Simulation summary

low quartz (SiO2), Al_Si–Cu_i, charge -1, spin 1/2, about C2 symmetry, nucleus: O with 2 Si at 1.60 to 1.72 Å, 2.54 Å from the atom with the most spin, mean of 2 alike; hybrid DFT (HSE06) (remark: this charge is never the stable one); spin-up minus spin-down p occupation in the atom's PAW sphere 0.113 electrons
monoclinic HfO2 (P21/c), As_O center, charge +2, spin 1/2, on the O site with 3 Hf at a mean 2.08 Å, about C1 symmetry, nucleus: O with 3 Hf at 2.03 to 2.14 Å, 2.67 Å from the atom with the most spin; hybrid DFT (HSE06) (remark: this charge is never the stable one); spin-up minus spin-down p occupation in the atom's PAW sphere 0.031 electrons
beta-Si3N4, Ta_Si center, charge 0, spin 1/2, about Cs symmetry, nucleus: N with 3 Si at 1.74 to 1.76 Å, 3.16 Å from the atom with the most spin; hybrid DFT (HSE06); spin-up minus spin-down p occupation in the atom's PAW sphere 0.008 electrons
α-Al2O3 (R-3c), C_Al–O_i, charge +2, spin 1/2, about C1 symmetry, nucleus: O with 4 Al at 1.84 to 2.10 Å, 2.27 Å from the atom with the most spin; hybrid DFT (HSE06); spin-up minus spin-down p occupation in the atom's PAW sphere 0.076 electrons